compound & system & functional & remark & E$_{int}$ at R = 0.8 Å [eV] & E$_{int}$ at R = 0.9 Å [eV] & E$_{int}$ at R = 1 Å [eV] & E$_{int}$ at R = 1.1 Å [eV] & E$_{int}$ at R = 1.2 Å [eV] & E$_{int}$ at R = 1.3 Å [eV] \\
\hline
an isolated pair of neutral B and Pb atoms & lowest electronic state found, relative to the separate atoms & scalar-relativistic r2SCAN & not checked against measurements; lacks spin-orbit coupling, which matters here & 142.3 & 88.76 & 56.58 & 36.42 & 23.33 & 14.62 \\